ordered Ga0.8Al0.2P in Cm by WC (remark: doubtful) => electron band mass 0.34 m_e
Cl4CsLu in R-3m by GGA-PBEsol (remark: doubtful) => electron band mass 1.55 m_e
Ba3CaTa2O9 (barium calcium tantalate) in P6_3/mmc by rSCAN => electron band mass 0.94 m_e
MgO6Sn2Zn in R3 by LDA => electron band mass 0.24 m_e